Simulation summary

BaPtAuBi2 [P21/m] / MVS / density of states within about 0.2 eV of the Fermi level 0.350 states/eV per atom
Rb₂CaSn₂Se₄ [#12], (010) slab, film thickness 8.3 Å / DFT-PBEsol / ionization energy 4.29 eV
KN3 [R-3m], (11-20) surface, 8.3 Å film / optB88-vdW / surface energy 0.28 J/m²
Al₇P₂As₅ [#8], neutral missing As atom (site 4 of 5), relative to the pure elements, supercell of 42 atoms / optPBE-vdW (remark: doubtful: it includes the strain energy of another functional's geometry) / formation energy 3.73 eV
Sc₃CoIn₂ [#123], (110) slab, film thickness 9.0 Å / DFT (LDA) / work function 4.03 eV
LiIrBi2O6 [R3], neutral O interstitial, 30-atom cell, from the pure elements / DFT (LDA) (remark: doubtful: it includes the strain energy of another functional's geometry) / formation energy 0.40 eV
In₃Bi₃Se₈ [#166], Ge-on-Bi substitution, sublattice concentration 1/6 / DFT-r2SCAN / lattice constant a 8.437 Å / lattice constant c 20.32 Å / mean distance from the doped site to its 6 nearest neighbours 2.843 Å / change in volume per atom -2.484 %
ordered In₀.₅Al₀.₅BN₂ [#25], neutral missing B atom, simulation box of 32 atoms / DFT-r2SCAN / net spin moment of the cell 2.999 μB
Mg₃SeTe₂ [#9], (010) slab, film thickness 20.0 Å / DFT-HSE06 / ionization energy 6.30 eV
Ca₂CoNi₃As₄ [#21], Pd-on-Ni substitution (4-fold site), sublattice concentration 1/9 / DFT-PBEsol / density of states within about 0.4 eV of the Fermi level 0.554 states/eV per atom / spin polarisation near the Fermi level -12.56 % / net spin moment of the cell 4.024 μB / largest spin moment on one atom 1.034 μB
Pd8Zn2Se [P4/mmm], P substituting for Se, 1 in 4 / DFT-r2SCAN / substitution energy -1.03 eV
V₂TiMoS₈ [#25], P-on-S substitution (next to 2 Mo and 1 V), doped with 6.25% phosphorus / rVV10 (remark: doubtful: the cells may be in different spin or electronic states, so their differences needn't come from the stated change) / spin polarisation near the Fermi level 20.15 % / net spin moment of the cell 1.692 μB